Simulation summary

Formula	Space group	Functional	Shear modulus [GPa]	Young's modulus [GPa]	Poisson ratio	Density [g/cm³]	Hydrostatic bulk modulus [GPa]	Universal anisotropy index
Ga1 Pd5 Y2	I4mm	r²SCAN	34.6	93.4	0.35	9.05	102	0.58
Y2ScPt2In3	Amm2	r²SCAN	40.1	105	0.31	8.91	90.9	0.37
B1 Co3 Sn1	Pm-3m	r²SCAN	96.7	248	0.28	8.87	188	0.60
Al4 Ca2 Cu1 Pt1	Amm2	r²SCAN	46.2	112	0.21	4.75	59.6	0.63